Calculated properties

r2SCAN run on GaSc3N2 in P6_3/mmc, No. 194 finished: density ρ = 4.52 g/cc, formation energy ΔE_cp relative to the most competing phases = 39 meV per atom, cohesive energy of the solid = 5.73 eV per atom, electronic DOS g(E_F) = 0.32 per eV per atom
r2SCAN run on TbP in Fm-3m, (100) surface finished: work function = 4.04 eV